First-principles data

With r2SCAN, we obtain for Pd$_8$Pt$_2$Cu (C2/m) an atomic volume of 15 Å3/atom.

Calculations on ZrPdGa$_2$ (Pnma) with r2SCAN yield an atomic volume of 17 Å3/atom.

With r2SCAN, we obtain for Sr$_2$PdUO$_6$ (C2/m) an electron effective mass for density of states calculations of 4.7 m_e, an effective DOS N$_c$ (T = 300 K) of 2.5e+20 per cm³, an energy separation to the next conduction band of 0.03 eV, an effective mass of holes of 2.7 m_e, a hole DOS effective mass of 3.9 m_e and an effective density of states in the valence band at 300 K of 1.9e+20 per cm³.

With r²SCAN+U, we obtain for NaCo2InF8 (Cmmm) an average partial charge on sodium by Bader partitioning of 0.90 e, an average partial charge on cobalt by Bader partitioning of 1.56 e, an average partial charge on indium by Bader partitioning of 2.21 e and an average partial charge on fluorine by Bader partitioning of -0.78 e.

Calculations on Y$_2$AuSn$_2$ (C2/m) with r2SCAN yield a Fermi-level DOS projected onto Y 4d orbitals (per eV per Y atom) of 1.02, a Fermi-level DOS projected onto Au 5d orbitals (per eV per Au atom) of 0.11, a Fermi-level DOS projected onto Sn 5s orbitals (per eV per Sn atom) of 0.026 and a Fermi-level DOS projected onto Sn 5p orbitals (per eV per Sn atom) of 0.32.

With r2SCAN, we obtain for TaCoRuIn (F-43m) an atomic volume of 15 Å3/atom.

Calculations on BiMnAlO$_5$ (Pbam) with r²SCAN+U shifted to the HSE06 gap yield a RI (long-wavelength limit) of 2.37, a high-frequency relative permittivity of 5.60, a refractive index at 589 nm of 2.50, an optical birefringence (λ → ∞) of 0.077, an optical birefringence at 589 nm of 0.105 and an E$_{onset}$ (direct absorption, α = 1/μm) of 2.60 eV.

With r2SCAN, we obtain for PbNbVO$_6$ (P3) an E$_f$ of -2.4 eV per atom.

With r²SCAN+rVV10, we obtain for SrCa$_3$Pd$_2$ (C2/m) an average partial charge on strontium by Bader partitioning of 1.15 e, an average partial charge on calcium by Bader partitioning of 0.83 e and an average partial charge on palladium by Bader partitioning of -1.82 e.

With r2SCAN, we obtain for Ba$_4$Zn (Pm-3m) an unscreened free-carrier plasma energy ħω_p of 2.19 eV, a lowest plasmon energy ħω_pl of 3.73 eV, a width of the transparent window on the high-energy side of the plasmon of 0.00 eV, a plasmonic figure of merit −ε′/ε″ at 633 nm of 0.61, a solar energy absorption of an opaque layer of 42 % and a VLT (10 nm film) of 51 %.

With r²SCAN+U, we obtain for Cu3Co3Te2O12 (I213) a total magnetic moment per atom of 0.3 Bohr magnetons per atom.

Calculations on Mg$_2$PaPuO$_8$ (Cmmm) with r2SCAN yield a ΔE$_{hull}$ of 51 meV per atom, an energy of cohesion of 5.95 eV per atom, a volumetric mass density of 7.13 g/cm3 and a SOC-corrected formation energy of -3.025 eV per atom.

With r2SCAN, we obtain for Ti2Ni9Sn (P4/mmm) an atomic volume of 12 Å3/atom.

With r²SCAN+rVV10, we obtain for AgCuZrTe$_3$ (C2/m) a C$_{46}$ of 2.6 GPa.

Calculations on K$_4$CeSm$_3$S$_8$ (R-3m) with r²SCAN+rVV10 yield a M$_{tot}$ (excl. Sm 4f) of 1 μB per formula unit and a net magnetisation with the 4f moments on Sm omitted of 0.027 T.

Calculations on Y2InN (R-3m) with r2SCAN yield an absorption cross section per unit volume of a small sphere in water from 400 to 700 nm of 22 μm²/μm³ and an absorption cross section per unit volume of a small sphere in water from 700 to 1350 nm of 7.3 μm²/μm³.

Calculations on AlSbTe3 (P21/m) with r²SCAN+rVV10 yield a pressure coefficient of the band gap dE_g/dP of -48.9 meV/GPa, a calculated V(dE_g/dV) of 0.95 eV, a calculated change in the smallest direct energy gap per unit volumetric strain of -1.08 eV and a bulk modulus −V(∂P/∂V) of 19.4 GPa.

With r2SCAN, we obtain for ScPdCu (Cmcm) a Bader volume averaged over Sc sites of 11.1 Å³, a Bader volume averaged over Pd sites of 22.5 Å³ and a Bader volume averaged over Cu sites of 15.3 Å³.

With r²SCAN + SOC, we obtain for VRuIrGa (F-43m) a μ$_{orb}$ of V (spins ∥ a) of 0.017 Bohr magnetons, a μ$_{orb}$ of Ru (spins ∥ a) of 0.015 Bohr magnetons and a μ$_{orb}$ of Ir (spins ∥ a) of 0.025 Bohr magnetons.

Calculations on BiCrO$_4$ (Cmmm) with r²SCAN+U yield a calculated energy gap of 0.1 eV.

With r2SCAN, we obtain for HfZr$_2$Ge$_2$ (P4/mbm) a shear modulus of elasticity of 88.8 GPa, a modulus of elasticity of 218 GPa, a ν of 0.23, a volumetric mass density of 8.73 g/cm3, a bulk modulus −V(∂P/∂V) of 134 GPa and a universal anisotropy factor A$_U$ of 0.21.

Calculations on La$_3$ScAl$_8$ (P3m1) with r2SCAN yield a real permittivity ε′ at 633 nm of -1.9 and an imaginary part of the dielectric constant at a wavelength of 633 nm of 31.

With r2SCAN, we obtain for Ba$_2$Fe$_3$B$_5$ (C2) an average partial charge on barium by Bader partitioning of 1.14 e, an average partial charge on iron by Bader partitioning of 0.32 e and an average partial charge on boron by Bader partitioning of -0.64 e.

With r2SCAN, we obtain for Mg$_3$Ir$_2$Si$_3$ (Pnma) an atomic volume of 17 Å3/atom.